Simulation summary

DFT-PBEsol gives the (110) surface of TaVRu2 [P4/mmm] (4.1 Å film) a WF of 4.55 eV.

DFT-PBEsol gives the (1 1 0) surface plane of β-tin (6.2 Å thick layer) a WF of 4.17 eV. When Sn (I41/amd) is measured, the work function is 4.38 eV (clean surface in vacuum).